Calculated properties

A surface Si atom (bonded to 4 O, and to C of the adsorbate; 1.4 Å below the adsorbate-free surface's top heavy atom) beside intact adsorbed (benzene)(1,3-cyclohexadiene)ruthenium on dried amorphous SiO2 surface with strained, exposed Si and a free OH density of 1.4 nm⁻² (coverage 0.69 per nm²) was studied in r²SCAN+rVV10 (remark: one small patch, and a learned potential made the glass; the surface is metastable, as it has a lower form), where its minimum Si–O bond length equals 1.72 Å, its longest Si–O bond length equals 1.76 Å and its bond length between surface Si and adsorbate C equals 1.93 Å.